First-principles data

* ZrSeTe (C2/m): PET-MAD-S 1.6 (machine-learned potential) (remark: doubtful: it includes the strain energy of another functional's geometry) energy relative to the P1 structure -5.29 meV/atom
* AlSe2 (Pa-3): HSE06+D3(BJ) (remark: doubtful: it includes the strain energy of another functional's geometry) energy relative to the P1 structure 120.4 meV/atom